Task: estimate the DFT-LDA result for InPtAl5 in P4/mmm.
Answer: volume 17.7 A^3/atom

Q: What does GGA-PBEsol give for Ag2CdGeS2Se2 in C2, monoclinic?
A: The volume is 23.9 A^3/atom.

Q: What does r2SCAN+rVV10 give for MgNb2Ni3 in P4/mmm, tetragonal?
A: The volume is 13.8 A^3/atom.

Task: estimate the SevenNet-l3i5+D3(BJ) (machine-learned potential) result for AlN8Sc7 in I4/mmm, tetragonal.
Answer: volume 10.9 A^3/atom

Q: What does PET-MAD-S 1.6 (machine-learned potential) give for MoNbTa2 in Fm-3m, cubic?
A: The volume is 17.5 A^3/atom.

Task: estimate the GGA-PBEsol result for GaIn3S2Se4 in P1, triclinic.
Answer: volume 26.6 A^3/atom

Q: What does r²SCAN give for Zr2Ti2SiGe in Imma?
A: The volume is 17.9 A^3/atom.

Task: estimate the r2SCAN+rVV10+SOC result for Cd3Te4Zn in Amm2, orthorhombic (+3% uniaxial deformation along [100]).
Answer: volume 33.2 A^3/atom

Q: What does optB88-vdW give for GeNb4Si3Te4 in I-42m, tetragonal?
A: The volume is 22.2 A^3/atom.

Task: estimate the SevenNet-0 (machine-learned potential) result for InSSeTi in R3m, rhombohedral.
Answer: volume 22.5 A^3/atom

Q: What does GGA-PBEsol give for CuSn2 in C2/m?
A: The volume is 20.3 A^3/atom.

Q: What does GGA-PBEsol give for Hf4PbGeAs6 in I-42m?
A: The volume is 19.3 A^3/atom.

Q: What does r2SCAN+rVV10 give for SiTe3Tl in P-31m, trigonal?
A: The volume is 31.5 A^3/atom.

Task: estimate the PET-OMat-S (machine-learned potential) result for GaGdIr3Y in R3m, rhombohedral (P = 4 GPa).
Answer: volume 17.8 A^3/atom

Q: What does r²SCAN give for O4S3Sc4 in Amm2, orthorhombic?
A: The volume is 14.1 A^3/atom.

Task: estimate the HSE03 result for MgTi5 in P-6m2, hexagonal (P = 10 GPa).
Answer: volume 16.5 A^3/atom

Task: estimate the r2SCAN+SOC result for As3CuTi2 in P-4m2, tetragonal.
Answer: volume 16.1 A^3/atom

Q: What does MACE-MPA-0 (machine-learned potential) give for AuNa3Se2 in R-3c, rhombohedral?
A: The volume is 26.6 A^3/atom.

Q: What does TPSS give for CHf2In MAX phase (P = 4 GPa)?
A: The volume is 17.0 A^3/atom.

Task: estimate the SOGGA result for Ag4Al3InMg2Sr2 in Cm, monoclinic.
Answer: volume 22.3 A^3/atom

Q: What does rev-vdW-DF2 give for BeSe in P-3m1?
A: The volume is 18.4 A^3/atom.

Task: estimate the r²SCAN result for CdO4SnZn in Imma, orthorhombic.
Answer: volume 12.8 A^3/atom

Q: What does DFT-LDA give for TiRuRhIn in F-43m?
A: The volume is 14.8 A^3/atom.

Q: What does HSE give for PtRh in P-6m2, hexagonal?
A: The volume is 14.5 A^3/atom.

Task: estimate the r2SCAN+D3(BJ) result for As3S6Sc in R3m, rhombohedral.
Answer: volume 20.4 A^3/atom

Q: What does SCAN+rVV10 give for AuMgSc2 in P4/mmm, tetragonal?
A: The volume is 20.5 A^3/atom.

Task: estimate the AM05 result for Ti3N4 in R-3m.
Answer: volume 9.8 A^3/atom

Task: estimate the GGA-PBEsol result for Ag2KO4Rb in Amm2, orthorhombic (P = 7.5 GPa).
Answer: volume 15.3 A^3/atom

Q: What does HSE12s give for MgSr4Zn in P4/mmm, tetragonal?
A: The volume is 41.4 A^3/atom.

Task: estimate the PET-OMat-S (machine-learned potential) result for Ag2S4SiZn in I-4, tetragonal.
Answer: volume 21.3 A^3/atom

Q: What does GGA-PBEsol give for CoV in Pm-3m, cubic?
A: The volume is 11.7 A^3/atom.

Q: What does r2SCAN+D3(BJ) give for Li2W3 in I4/mmm, tetragonal?
A: The volume is 15.2 A^3/atom.